| crystal | system | functional | remark | segregation energy from its most stable site in bulk Ru (negative if bound) [eV] |
|---|---|---|---|---|
| interstitial F at the asymmetric 70° grain boundary (10 -6 -4 1)/(8 -6 -2 -9) in hcp Ru | site ranked 72 of 79 from the most stable by a learned potential, 0.99 solute atoms per nm² | RPBE | not checked against measurements; it moved off that site as it relaxed | -1.45 |